the reaction HN(CH3)2* → N(CH3)2* + H* on Al-terminated γ-TiAl(110) precovered with 8.8 C per nm², 1.37 nm² cell
functional: harmonic transition-state theory on optB88-vdW//rev-vdW-DF2
remark: the same calculation in rev-vdW-DF2 missed its lab check on clean surfaces' barriers; the surface itself rearranges; the layer rearranges into a lower form than its reference; the layer has a lower arrangement that the search missed; counts from the reactant's rearranged layer; may include a further rebuilding of the surface; the layer is metastable
log10 of the forward rate constant in s⁻¹ (200 °C): 10.6
log10 of the forward rate constant in s⁻¹ (300 °C): 11.1
log10 of the forward rate constant in s⁻¹ (400 °C): 11.4

reaction Rh(acac)(cod)* → Rh(acac)* + cod* on Rh(111) precovered with 0.6 acac per nm², 1.57 nm² cell, acac: acetylacetonate, cod: 1,5-cyclooctadiene
functional: harmonic transition-state theory on RPBE//rev-vdW-DF2
remark: DFT didn't follow the whole path; may be too fast, as any rise to the separated fragments isn't counted; the reactant is unbound in this method, so this means little
log10 of the forward rate constant in s⁻¹ (200 °C): -3.8
log10 of the forward rate constant in s⁻¹ (300 °C): -0.5
log10 of the forward rate constant in s⁻¹ (400 °C): 1.8

reaction AlCpCl* → Al(Cp)* + Cl* on Al-terminated D023-ZrAl3(110)
functional: harmonic transition-state theory on rev-vdW-DF2
remark: this method missed its lab check on barriers
log10 of the forward rate constant in s⁻¹ (200 °C): 11.1
log10 of the forward rate constant in s⁻¹ (300 °C): 11.4
log10 of the forward rate constant in s⁻¹ (400 °C): 11.7
log10 of the backward rate constant in s⁻¹ (300 °C, per site at unit coverages): 11.1

the reaction Ru(acac)3* → Ru(acac)2* + acac* on Al-terminated RuAl(100) precovered with 1.9 CH3CH(CH2)CH3 per nm², 1.61 nm² cell, acac: acetylacetonate
functional: harmonic transition-state theory on rev-vdW-DF2
remark: this method missed its lab check on clean surfaces' barriers; a lower path may have been missed; no saddle, and the path may rise further; may be too fast, as any rise to the separated fragments isn't counted
log10 of the forward rate constant in s⁻¹ (200 °C): 4.2
log10 of the forward rate constant in s⁻¹ (300 °C): 5.9
log10 of the forward rate constant in s⁻¹ (400 °C): 7.0

reaction Hf(cyclo[CCHCHCHCH])CpCl* → Hf(cyclo[CCHCHCHCH])(Cp)* + Cl* on Hf/N-terminated HfN(100)
functional: harmonic transition-state theory on r2SCAN+rVV10//rev-vdW-DF2
remark: the same calculation in rev-vdW-DF2 missed its lab check on barriers
log10 of the forward rate constant in s⁻¹ (200 °C): 1.7
log10 of the forward rate constant in s⁻¹ (300 °C): 3.5
log10 of the forward rate constant in s⁻¹ (400 °C): 4.8
log10 of the backward rate constant in s⁻¹ (300 °C, per site at unit coverages): 4.8

dissociation of adsorbed Ru(dmbd)(CO)3 into adsorbed Ru(CH3C(CH2)C(CH2)CH2)(CO)3 and adsorbed H on Ru(10-15) carrying 5.9 preadsorbed CO per nm², 1.69 nm² cell, dmbd: 2,3-dimethylbutadiene
functional: harmonic transition-state theory on optB88-vdW//rev-vdW-DF2
remark: the same calculation in rev-vdW-DF2 missed its lab check on clean surfaces' barriers; may be too fast, as any rise to the separated fragments isn't counted
log10 of the forward rate constant in s⁻¹ (200 °C): 9.5
log10 of the forward rate constant in s⁻¹ (300 °C): 10.0
log10 of the forward rate constant in s⁻¹ (400 °C): 10.4

cleavage of chlorine from surface-bound Al(CH3)Cl2, with Al(CH3)Cl and Cl both staying adsorbed, on NiAl(100) terminated by aluminum
functional: harmonic transition-state theory on optB88-vdW//rev-vdW-DF2
remark: the same calculation in rev-vdW-DF2 missed its lab check on barriers
log10 of the forward rate constant in s⁻¹ (200 °C): 10.6
log10 of the forward rate constant in s⁻¹ (300 °C): 11.0
log10 of the forward rate constant in s⁻¹ (400 °C): 11.3
log10 of the backward rate constant in s⁻¹ (300 °C, per site at unit coverages): 11.1
log10 of the reaction probability per collision from the gas (300 °C): 0.0

the reaction N2H4* → NH2NH* + H* on Ir(111) precovered with 1.2 (EtCp) per nm², 1.61 nm² cell
functional: harmonic transition-state theory on rev-vdW-DF2
remark: this method missed its lab check on clean surfaces' barriers
log10 of the forward rate constant in s⁻¹ (200 °C): 6.1
log10 of the forward rate constant in s⁻¹ (300 °C): 7.1
log10 of the forward rate constant in s⁻¹ (400 °C): 7.8
log10 of the backward rate constant in s⁻¹ (300 °C, per site at unit coverages): 6.0